* B33 HfNi in Cmcm, (001) surface, 8.0 Å film: PBEsol mean distance to the nearest neighbour 2.540 Å, distance between the film's outermost nuclei 5.899 Å, shortest distance between two atoms 2.530 Å
* NaFeAs (sodium iron arsenide) in P4/nmm, (100) surface plane, film thickness 5.9 Å: PBE (remark: doubtful) mean distance to the nearest neighbour 2.522 Å, distance between the film's outermost nuclei 4.875 Å, shortest distance between two atoms 2.272 Å
* WCo3 in Pm-3m, (111) surface, 6.2 Å film: PBE mean distance to the nearest neighbour 2.497 Å, distance between the film's outermost nuclei 4.077 Å, shortest distance between two atoms 2.481 Å
* beta-gallium telluride, two-dimensional crystal, 2-layer: PBE+D3(BJ) mean distance to the nearest neighbour 2.562 Å, height between the outermost atoms 13.38 Å, mean spacing of the layers 8.371 Å
* Pd3Pt2 in C2/m, (100) surface plane, film thickness 8.1 Å: PBE mean distance to the nearest neighbour 2.709 Å, distance between the film's outermost nuclei 7.002 Å, shortest distance between two atoms 2.691 Å
* VAlC2 in P6_3mc, (10-10) surface plane, film thickness 11.4 Å: PBEsol mean distance to the nearest neighbour 1.921 Å, distance between the film's outermost nuclei 10.08 Å, shortest distance between two atoms 1.838 Å
* BaCO3 (barium carbonate) in Pnma, (001) surface plane, film thickness 8.9 Å: LDA mean distance to the nearest neighbour 1.552 Å, distance between the film's outermost nuclei 7.231 Å, shortest distance between two atoms 1.273 Å
* L10 NiCo in P4/mmm, (110) surface plane, film thickness 5.1 Å: PBEsol mean distance to the nearest neighbour 2.399 Å, distance between the film's outermost nuclei 3.375 Å, shortest distance between two atoms 2.391 Å
* NiRu3 in Cmc2_1, (110) surface plane, film thickness 9.0 Å: PBE mean distance to the nearest neighbour 2.532 Å, distance between the film's outermost nuclei 7.630 Å, shortest distance between two atoms 2.463 Å
* PdHfSi in Pnma, (001) surface plane, film thickness 11.3 Å: PBEsol mean distance to the nearest neighbour 2.547 Å, distance between the film's outermost nuclei 9.865 Å, shortest distance between two atoms 2.437 Å
* beta-indium monoselenide, two-dimensional crystal, 3-layer: PBE+D3(BJ) mean distance to the nearest neighbour 2.661 Å, height between the outermost atoms 22.12 Å, mean spacing of the layers 8.372 Å
* NbCrC2 in P-6m2, (11-20) surface plane, film thickness 4.4 Å: PBE (remark: doubtful) mean distance to the nearest neighbour 1.974 Å, distance between the film's outermost nuclei 2.913 Å, shortest distance between two atoms 1.883 Å